- hexagonal cesium cadmium orthophosphate (CsCdPO4) (#173): r2SCAN+U, scaled to measurement r²SCAN+U emission energy E_em of Mn²⁺ 2.53 eV